First-principles data

wurtzite GaN with Sr on 25% of the cation sites and Si on 25% of the cation sites (stress-free, one quasi-random Ga24Sr12Si12N48 cell, single domain) was studied in r2SCAN+rVV10 (remark: functionals disagree widely), where its clamped-ion e33 equals -0.65 C/m2 and its internal-strain contribution to the piezoelectric constant e33 equals 1.01 C/m2.